First-principles data

MgHgS2 in Pmmn by DFT-PBEsol => lowest zone-center optical phonon frequency (negative if imaginary) 20.65 cm⁻¹
LuScSe2 in R-3m by PET-MAD-S 1.6 (machine-learned potential) => lowest zone-center optical phonon frequency (negative if imaginary) 94.17 cm⁻¹
Ba2Zn3S5 in Cmmm by DFT (r2SCAN) => lowest zone-center optical phonon frequency (negative if imaginary) -93.24 cm⁻¹
Hf2Ge in I4/mcm, [001]–[110] shear strain: +4.5% by DFT (r2SCAN) => lowest zone-center optical phonon frequency (negative if imaginary) 91.26 cm⁻¹
HfSnPtSe6 in R3 by r2SCAN+D3(BJ) => lowest zone-center optical phonon frequency (negative if imaginary) 23.62 cm⁻¹
stannite Cu2HgGeS4 in I-42m, [001]–[110] shear strain: +2.25% by DFT (r2SCAN) => lowest zone-center optical phonon frequency (negative if imaginary) 44.43 cm⁻¹
FeB-type MnB, +2% (100) biaxial strain, out-of-plane dimension fixed by PET-OMat-S (machine-learned potential) => lowest zone-center optical phonon frequency (negative if imaginary) 215.1 cm⁻¹
InAl5As4P2 in P3m1 by DFT (r2SCAN) => lowest zone-center optical phonon frequency (negative if imaginary) 43.37 cm⁻¹, orientation-averaged phonon thermal conductivity at 300 K 38.22 W/m-K, κL perpendicular to c at 300 K 46.57 W/m-K, κl,avg (300 K, no isotope scattering) 38.26 W/m-K
ScPtNiGa in P-6m2 by DFT-PBEsol => lowest zone-center optical phonon frequency (negative if imaginary) 70.51 cm⁻¹, phonon-limited basal-plane resistivity at 300 K 23.77 μΩ-cm, phonon contribution to the c-axis resistivity at 300 K 45.41 μΩ-cm, λep 0.487, average distance an electron travels between collisions at 300 K 4.626 nm
Sc4PdNi2Cu in R-3m, [0001]–[1-100] shear strain: +3% by PET-OMAD-S (machine-learned potential) => lowest zone-center optical phonon frequency (negative if imaginary) 77.54 cm⁻¹
AsF3 in Cmcm by HSE06+D3 => lowest zone-center optical phonon frequency (negative if imaginary) -303.3 cm⁻¹
Hf5Pd3 in P4/mmm by SevenNet-0 (machine-learned potential) => lowest zone-center optical phonon frequency (negative if imaginary) 34.61 cm⁻¹
Ga2AlBP4 in I-42m by DFT-PBEsol => lowest zone-center optical phonon frequency (negative if imaginary) 134.7 cm⁻¹, orientation-averaged phonon thermal conductivity at 300 K 47.11 W/m-K, κL perpendicular to c at 300 K 50.00 W/m-K, c-axis lattice thermal conductivity at 300 K 41.33 W/m-K, κl,avg (300 K, no isotope scattering) 49.32 W/m-K
Ti3VC2Si2 in P3m1 by MACE-MPA-0 (machine-learned potential) => lowest zone-center optical phonon frequency (negative if imaginary) 111.1 cm⁻¹
NiAs-type TiSe, (11-20) plane strained biaxially by +1% by HISS => lowest zone-center optical phonon frequency (negative if imaginary) 176.1 cm⁻¹
LaPdGe2Sn in I4mm by PET-OMat-S (machine-learned potential) => lowest zone-center optical phonon frequency (negative if imaginary) 53.22 cm⁻¹